Computed values

Crystal, Case, Theory, Remark, Result
regular Si-Si bond site with hydrogen added near the interface between SiO₂ and a (001)-oriented Si substrate (model 3), "Si side of interface 1, d = 1.6 Å", HSE06, one site in one model; the passivant doesn't stay bonded at the defect; the defect moves or rebonds away from this site; not checked against measurements, passivation reaction energy (negative if exothermic) exchanging atoms with H2 molecules (Fermi level at mid-gap of Si) 0.51 eV
"missing O atom with 2 H atoms added, near the boundary of amorphous HfO₂ on amorphous InGaZnO₄", "depth in a-HfO₂ = 5.7 Å, relative to interface 1", HSE06, one site in one model; a lower structure may be missing; the passivant doesn't stay bonded at the defect; includes a wider rearrangement of the stack; not checked against measurements, passivation reaction energy (negative if exothermic) exchanging atoms with H2 molecules (Fermi level at mid-gap of amorphous InGaZnO4) -4.18 eV